heavily cadmium-doped 3C-SiC (F-43m, doping concentration 1.5×10²¹ cm⁻³, 3.12% C-site substitution), periodic doping, neutral charge state, lattice vectors held at pristine r2SCAN values, -43m symmetry at the dopant by DFT-r2SCAN (remark: not checked against measurements) → average first-shell distance around cadmium 2.288 angstrom, Cd displacement from the substitutional site 0.00 angstrom, M_tot per dopant 2.17 μ_B, mean nearest-neighbour distance at the substitution site in the pristine host 1.887 angstrom